Mg$_{2}$ZnTe$_{3}$ (space group Cmc2$_{1}$)
functional: DFT-HSE06
remark: doubtful: it includes the strain energy of another functional's geometry
energy of mixing from ZnTe and MgTe in the P63mc structure: 7.291 meV/atom